crystal, symmetry, system, theory, remark, result
monoclinic ZrO2, "P21/c, #14", "Pt_{Zr} defect, charge -1, spin 1/2, about C1 symmetry, nucleus: O with 2 Zr at 1.99 to 2.07 Å and 1 Pt at 2.28 Å, 2.28 Å from the atom with the most spin", DD-PBE0 on HSE06 geometries, this charge is never the stable one, Fermi contact hyperfine coupling a_iso of ¹⁷O -110 MHz; ¹⁷O anisotropic hfi parameter (A∥ − a)/2 -18.4 MHz; CQ(¹⁷O) -3.05 MHz; Voronoi atomic spin population ρ 0.124 electrons
otherwise H-covered Ge(001) with a (2×1) reconstruction, -, "reaction SiH3Cl(g) → SiH3* + Cl* (dissociative adsorption; SiH3 goes to the Ge atom and Cl to the Sn atom) at neighbouring atoms of two dimers in one row (bare Ge and bare Sn), lateral cell area of 2.56 nm²", RPBE//r2SCAN+rVV10, r2SCAN+rVV10 missed its lab check on barriers, "Ea (relative to the adsorbed state) 0.68 eV; ETS − E(separated reactants) 0.82 eV; reverse activation barrier Ea(rev) 1.69 eV; overall reaction barrier, maximum energy rise from any state to a subsequent state 0.82 eV"
"H-covered Si(001)-2×1, strained by +3.0% in its plane", -, "reaction BH3(g) + H* → BH2* + H2(g) (exchange with a surface group; the two bonds swap partners) at a surface Si atom, 2.51 nm² cell", ωB97M-V//r2SCAN+rVV10, not checked against measurements; a higher saddle may lie on the way; the saddle covers only a later part of the step; the saddle covers only part of the step, reverse reaction barrier relative to the adsorbed product state 0.04 eV
"HfO2(001) (monoclinic, hydroxylated, 7.6 bridging OH/nm²)", -, "band of the bend of OH bonded to two Hf (the 3rd highest in wavenumber of 5 such; 3 modes per cell) at the reacting site before the step O-H* + HfCl4 → O-HfCl3* + HCl, A_cell = 1.1 nm²", rev-vdW-DF2, "not checked against measurements; less sure, as it couples to atoms that were held", surface-normal component of the infrared intensity per cell 35 km/mol
"C(100)-(2×1) diamond surface bearing two F per surface dimer, one on each atom", -, "etch step (*C)2(*CF)CF + HF(g) → (*C)(*CF)CF2 + *CH (HF breaking the C-C back bond), 1.01 nm² slab model", r2SCAN+rVV10, charges from the smooth valence density, Bader charge on the reacting F in the TS -0.59 e; Bader charge on the reacting H in the TS 0.48 e
amorphous InGaZnO_x (In/Ga/Zn molar ratio 4/1/1), -, "In atom (with a share of the trapped electrons; neighbours O at 2.10, 2.13, 2.18 and 2.47 Å; H at 2.29 Å; nearest metal In at 3.18 Å; 1.85 Å from the defect) at an O vacancy holding one H (charge -1; as H on metal; the missing O was bonded to 4 In; nearest metals In at 1.9 Å, In at 1.9 Å, In at 2.2 Å, In at 2.7 Å and In at 3.9 Å)", HSE06 on r2SCAN geometries, "such values missed their lab check, which had only other elements; a learned potential made the glass; it may ionize in a larger cell; metals trap two of the electrons, and in HSE06 such forms are almost never as stable as charge +1", QCC C_Q for In-115 273 MHz; ηQ 0.05
the reaction TiCpCl* → Ti(Cp)* + Cl* on Si/Ti-terminated C54-TiSi2(131) (axes a < b < c), -, -, rev-vdW-DF2, this method puts whole depositions too far uphill, ΔE of reaction with adsorbates at infinite separation 0.80 eV
product complex for the gas-phase ligand-exchange reaction NbH3Cl2 + SiH4 → NbH4Cl + SiH3Cl, -, in the singlet electronic state, PBE0-D3(BJ)//ωB97X-D3(BJ), not checked against measurements, ΔH(298 K) relative to separated reactants 27.8 kJ mol⁻¹